When the (110) surface of Fe2CoAl (P4/mmm) (5.7 Å film) is calculated with GGA-PBEsol, the surface energy per unit area is 2.36 J m⁻².